formula  space group  system  theory  remark  substitution energy [eV]
Co2Si2Zr  I4/mmm  Ag atom occupying a Zr lattice site (AgZr), 1 out of 5  PBEsol  -  3.76
6H-Ba4O9Ta2  P6_3/m  Rb atom occupying a Ba lattice site (RbBa) (site 3 of 3), 1 out of 8  PBEsol  -  4.19
Pt5S2Se3Te5  P3m1  P atom occupying a Te lattice site (PTe) (site 4 of 5), 1 out of 15  r²SCAN+D3(BJ)-ATM  -  0.30
CsSbSn  P6_3mc  Si atom occupying a Sb lattice site (SiSb), 1 out of 8  r2SCAN  -  1.47
Ag5AuIn2  Pbam  Cu atom occupying an Ag lattice site (CuAg) (site 3 of 3), 1 out of 20  HSE06  doubtful: it includes the strain energy of another functional's geometry  0.20
Ag5Pd4  C2/m  Pt atom occupying a Pd lattice site (PtPd) (next to 8 Ag and 4 Pd), 1 out of 16  r2SCAN  -  0.18
Hf3Zr2CN4  I4/mmm  Ta substituting for Zr, 1 in 10  HSE06  -  1.60
AgGaTe2  P-4m2  Mg atom occupying an Ag lattice site (MgAg), 1 out of 8  BEEF-vdW  -  -1.07
As3Ga7P3Sb  R3m  Al atom occupying a Ga lattice site (AlGa) (site 5 of 7), 1 out of 21  BEEF-vdW  doubtful: it includes the strain energy of another functional's geometry  -0.38
AlCr6P  Pm-3  Bi atom occupying a P lattice site (BiP), 1 out of 4  LDA  doubtful: it includes the strain energy of another functional's geometry  4.84
Cs2PdSb2  C2/c  Ag substituting for Pd, 1 in 6  r²SCAN+D3(BJ)-ATM  -  1.02
Al5Rh4Ru  P4/mmm  Ag atom occupying a Ru lattice site (AgRu), 1 out of 4  PET-MAD-S 1.6 (machine-learned potential)  -  1.35
MgScGa  P31m  Cd substituting for Ga (next to 6 Mg and 3 Sc), 1 in 9  r2SCAN  -  0.73
B2Ir2LaN  I4/mmm  S atom occupying a N lattice site (SN), 1 out of 5  HSE06  -  0.55
Cu3LiMnSe4  P-43m  Bi atom occupying a Mn lattice site (BiMn), 1 out of 4  r2SCAN  -  3.28
CGeMn3  R-3m  Al atom occupying a Ge lattice site (AlGe), 1 out of 7  r2SCAN  -  -0.46
β-ZrSi  Cmcm  Ge substituting for Si, 1 in 12  optB88-vdW  doubtful: it includes the strain energy of another functional's geometry  0.27
Cr3Hf  C2/m  Ti atom occupying a Hf lattice site (TiHf) (16-fold site), 1 out of 9  vdW-DF-C09  doubtful: it includes the strain energy of another functional's geometry  0.03
Al3As6B2Ga  P3m1  Se atom occupying an As lattice site (SeAs) (site 3 of 6), 1 out of 24  PET-OMat-S (machine-learned potential)  -  -0.25
NbPt2  Immm  Pb substituting for Nb, 1 in 9  r2SCAN  -  3.17
CrFeGaMn  F-43m  W atom occupying a Mn lattice site (WMn), 1 out of 8  MACE-MPA-0 (machine-learned potential)  -  1.09
zinc-blende MgSe  F-43m  W substituting for Mg, 1 in 27  HSE06  -  5.96
In3Te4  R-3m  Sb atom occupying an In lattice site (SbIn) (site 1 of 2), 1 out of 12  optPBE-vdW  -  0.56
In2Pt3  P6_3/mmc  Bi atom occupying a Pt lattice site (BiPt), 1 out of 24  HSE06  doubtful: it includes the strain energy of another functional's geometry  2.18
Ti5Ge3  P63/mcm  Fe substituting for Ge, 1 in 12  HSE06  -  3.66
PtS6Zr2  P-3m1  Ga atom occupying a Pt lattice site (GaPt), 1 out of 4  MACE-MPA-0+D3(BJ) (machine-learned potential)  -  -0.23
AlIn2PSb2  I-4m2  Pb atom occupying an Al lattice site (PbAl), 1 out of 5  LDA  doubtful  1.03
Cd5S3Se2  Cm  Te atom occupying a S lattice site (TeS) (site 1 of 2), 1 out of 9  LDA  doubtful: it includes the strain energy of another functional's geometry  0.94
CdS2Te2Zn3  Cm  Ga atom occupying a Zn lattice site (GaZn) (site 6 of 6), 1 out of 12  r²SCAN+D3(BJ)-ATM  -  1.14
AgInZr2  P4/mmm  Cd atom occupying an Ag lattice site (CdAg), 1 out of 8  PBEsol  -  -0.05
CuHfS3Tl  Cmcm  N atom occupying a S lattice site (NS) (3-fold site), 1 out of 18  HSE06  doubtful: it includes the strain energy of another functional's geometry  2.49
Cu2GePd6  C2/m  Bi atom occupying a Ge lattice site (BiGe), 1 out of 4  HSE06  -  0.88